Calculated properties

[DFT (r2SCAN)] Ba6IrO2 (space group C2/m), strontium replacing barium (next to 3 O), 1 in every 18 substituted: substitution energy = 0.0 eV
[DFT (PBEsol)] ZnSn2 (space group Fm-3m), mercury replacing zinc, 1 in every 8 substituted: substitution energy = 0.1 eV
[r2SCAN+D3(BJ)] ordered Hf0.4Zr0.6Se2 (space group P-1), arsenic replacing selenium (site 3 of 5), 1 in every 20 substituted: substitution energy = 2.2 eV
[DFT (PBEsol)] KV3O8 (space group P2_1/m), lithium replacing potassium, 1 in every 4 substituted: substitution energy = 0.6 eV
[DFT-LDA] Ti2N (space group P-3m1), oxygen replacing nitrogen, 1 in every 9 substituted (remark: doubtful: it includes the strain energy of another functional's geometry): substitution energy = -1.5 eV
[PET-OMat-S (machine-learned potential)] Mg4IrRhSn2 (space group P-6m2), Ni substituting for Rh, 1 in 4: substitution energy = 0.8 eV
[DFT (r2SCAN)] RbNaPb2As2 (space group P3m1), Bi substituting for Pb (site 2 of 2), 1 in 8 (remark: doubtful): substitution energy = 0.6 eV
[r2SCAN+rVV10] stannite Cu2FeSnS4, cadmium replacing copper, 1 in every 8 substituted (remark: not the ground state; doubtful: it includes the strain energy of another functional's geometry): substitution energy = 0.2 eV
[DFT (r2SCAN)] Y5Sn3 (space group P6_3/mcm), lutetium replacing yttrium (15-fold site), 1 in every 20 substituted: substitution energy = 0.3 eV
[hybrid DFT (HSE06)] Hf4PdGa (space group P4/mcc), silver replacing palladium, 1 in every 4 substituted (remark: doubtful: it includes the strain energy of another functional's geometry): substitution energy = 2.0 eV
[rev-vdW-DF2] ordered In0.25Ga0.75Te0.75Se0.25 (space group P3m1), arsenic replacing selenium, 1 in every 4 substituted (remark: doubtful): substitution energy = 1.2 eV
[hybrid DFT (HSE06)] ordered Si0.5Ge0.5 (space group Pmm2), magnesium replacing silicon (site 3 of 5), 1 in every 16 substituted (remark: doubtful: it includes the strain energy of another functional's geometry): substitution energy = 2.0 eV